O-vacancy defect in a-In-Ga-Zn-O of metal composition In:Ga:Zn = 3:1:1 (atomic), 168-atom cell, configuration 8
functional: HSE06 + transition-state theory with r²SCAN prefactors
remark: a learned potential made the glass; not checked against measurements
activation energy of the defect's diffusivity at charge +2, 100 to 400 °C: 1.54 eV
log₁₀(D₀ / cm² s⁻¹) for charge state +2, 100–400 °C: -2.1

reduced-density amorphous InGaZnO<sub>4</sub> (ρ = 5.24 g cm⁻³), In atom (bonded to 4 O; 3.29 Å from the defect) at interstitial H (charge -1; as H on metal; nearest metals Zn at 1.6 Å, Zn at 2.6 Å, Ga at 2.7 Å, Zn at 3.1 Å and In at 3.1 Å)
functional: r²SCAN
remark: such values missed their lab check, which had only other elements; a learned potential made the glass; usually not the lowest form at this charge
C_Q(¹¹⁵In): 343 MHz
η<sub>Q</sub>: 0.89

clean (110) surface of tungsten, trimethylamine adsorbed, slab cell with a surface area of 1.13 nm²
functional: RPBE//r²SCAN+rVV10
remark: not checked against measurements
energy change on adsorption of the intact molecule (negative if bound): -0.15 eV

the reaction SiH2CH3* → CH3* + SiH2* on Si-terminated MnP-type RhSi(011) (axes b < a < c)
functional: harmonic transition-state theory on RPBE//rev-vdW-DF2
log10 k<sub>f</sub>(200 °C) in s⁻¹: 4.0
log10 k<sub>f</sub>(300 °C) in s⁻¹: 5.5
log10 k<sub>f</sub>(400 °C) in s⁻¹: 6.6
log₁₀(k_−1/s⁻¹), reverse step, per site with θ = 1 for each reacting adsorbate, T = 300 °C: 4.0